ωB97M-V//ωB97X-D3(BJ) gives the gas-phase dissociation Ni(CO)3(CNMe)⁺ → Ni(CO)2(CNMe)⁺ + CO (CNMe: methyl isocyanide) (remark: not checked against measurements; far from the other functionals; the double hybrid and the other functionals disagree) a reaction energy for dissociation at 0 K of 0.65 eV.
ωB97M-V//ωB97X-D3(BJ) gives the gas-phase dissociation Ru(C4H6)(CO)2⁺ → Ru(CO)2 + 1,3-C4H6⁺ (ligand: butadiene) (remark: not checked against measurements) a reaction energy for dissociation at 0 K of 4.46 eV.
ωB97M-V//ωB97X-D3(BJ) gives the gas-phase dissociation AlMe2Cl⁺ → AlMe2 + Cl⁺ (remark: not checked against measurements) a reaction energy for dissociation at 0 K of 8.85 eV.
ωB97M-V//ωB97X-D3(BJ) predicts that the gas-phase dissociation HfCl3(NEtMe)⁻ → HfCl2(NEtMe)⁻ + Cl (remark: not checked against measurements) has a reaction energy for dissociation at 0 K of 5.11 eV.
ωB97M-V//ωB97X-D3(BJ) gives the gas-phase dissociation TaCl3(NMe2)⁻ → TaCl2(NMe2) + Cl⁻ (remark: not checked against measurements; a ground state's spin is unsure; spin-contaminated) a reaction energy for dissociation at 0 K of 2.11 eV.
ωB97M-V//ωB97X-D3(BJ) gives loss of C2H4⁺ from gaseous Mo(C2H4)(CO)2⁺ to leave neutral Mo(CO)2 (remark: not checked against measurements; a ground state's spin is unsure) a reaction energy for dissociation at 0 K of 5.10 eV.
ωB97M-V//ωB97X-D3(BJ) gives the gas-phase dissociation TaCl4(OCH2CF3)⁻ → TaCl4⁻ + OCH2CF3 (remark: not checked against measurements; a ground state's spin is unsure) a reaction energy for dissociation at 0 K of 4.54 eV.
ωB97M-V//ωB97X-D3(BJ) gives the gas-phase dissociation SbEtCl2⁻ → SbEtCl⁻ + Cl (remark: not checked against measurements) a reaction energy for dissociation at 0 K of 3.62 eV.
ωB97M-V//ωB97X-D3(BJ) gives GaCl(NH2)2⁺ → GaCl(NH2)⁺ + NH2 (gas phase) (remark: not checked against measurements) a reaction energy for dissociation at 0 K of 1.85 eV.
ωB97M-V//ωB97X-D3(BJ) predicts that the gas-phase dissociation Hf(MeCp)(NMe2)3⁺ → Hf(NMe2)3⁺ + MeCp (remark: not checked against measurements) has a reaction energy for dissociation at 0 K of 2.94 eV.
ωB97M-V//ωB97X-D3(BJ) predicts that the gas-phase dissociation Mg(O2CH)2⁻ → Mg(O2CH) + O2CH⁻ (remark: not checked against measurements; the ion is at best metastable) has a reaction energy for dissociation at 0 K of 2.16 eV.
ωB97M-V//ωB97X-D3(BJ) gives the gas-phase Cl-loss channel [ZnCl2(NH3)]⁺ → [ZnCl(NH3)]⁺ + Cl (remark: not checked against measurements) a reaction energy for dissociation at 0 K of 0.83 eV.
ωB97M-V//ωB97X-D3(BJ) gives the gas-phase dissociation TaCl5(AsH3)⁺ (in loosely held pieces) → TaCl5⁺ + AsH3 (remark: not checked against measurements; DFT may falsely share the charge between the ion's pieces) a reaction energy for dissociation at 0 K of 1.49 eV.
ωB97M-V//ωB97X-D3(BJ) gives the gas-phase dissociation Zn(OH)(iPr-amd)⁺ → Zn(iPr-amd) + OH⁺ (iPr-amd: N,N'-diisopropylacetamidinato) (remark: not checked against measurements) a reaction energy for dissociation at 0 K of 9.84 eV.
ωB97M-V//ωB97X-D3(BJ) predicts that the gas-phase dissociation SiBr3I⁺ → SiBr2I⁺ + Br (remark: not checked against measurements) has a reaction energy for dissociation at 0 K of 1.44 eV.
ωB97M-V//ωB97X-D3(BJ) predicts that the gas-phase fragmentation [SiHClI2]⁺ (rearranged structure) → H⁺ + SiClI2 (remark: not checked against measurements) has a reaction energy for dissociation at 0 K of 7.74 eV.
ωB97M-V//ωB97X-D3(BJ) predicts that gas-phase fragmentation of the TaO(OH)2⁻ anion to O⁻ and neutral Ta(OH)2 (remark: not checked against measurements; a ground state's spin is unsure) has a reaction energy for dissociation at 0 K of 7.32 eV.
ωB97M-V//ωB97X-D3(BJ) gives the gas-phase dissociation Zn(NMe2)⁺ → Zn + NMe2⁺ (remark: not checked against measurements; a ground state's spin is unsure; the ion is taken intact, though it has a lower isomer) a reaction energy for dissociation at 0 K of 1.88 eV.
ωB97M-V//ωB97X-D3(BJ) gives the gas-phase dissociation Ta(NEt)Cl3⁻ → TaCl3 + NEt⁻ (remark: not checked against measurements; a ground state's spin is unsure; spin-contaminated) a reaction energy for dissociation at 0 K of 6.96 eV.
ωB97M-V//ωB97X-D3(BJ) predicts that the gas-phase dissociation InPhCl2⁺ → InPhCl⁺ + Cl (remark: not checked against measurements) has a reaction energy for dissociation at 0 K of 1.48 eV.
ωB97M-V//ωB97X-D3(BJ) predicts that the gas-phase dissociation IrO2(OH)⁻ → IrO2⁻ + OH (remark: not checked against measurements) has a reaction energy for dissociation at 0 K of 2.29 eV.
ωB97M-V//ωB97X-D3(BJ) predicts that the gas-phase dissociation TaF4(OSiMe3)⁺ (rearranged) → TaF3(OSiMe3)⁺ + F (remark: not checked against measurements) has a reaction energy for dissociation at 0 K of 2.81 eV.
ωB97M-V//ωB97X-D3(BJ) predicts that the gas-phase F-loss channel [PbOF2]⁺ → [PbOF]⁺ + F (remark: not checked against measurements; a ground state's spin is unsure) has a reaction energy for dissociation at 0 K of 1.07 eV.
ωB97M-V//ωB97X-D3(BJ) predicts that MnI(CO)3⁺ → MnI(CO)2⁺ + CO (gas phase) (remark: not checked against measurements; far from the other functionals) has a reaction energy for dissociation at 0 K of 0.72 eV.